Sr2CaRuO6 (Fm-3m) / r2SCAN+D3(BJ) (remark: not the ground state) / volume: 13.6 A^3/atom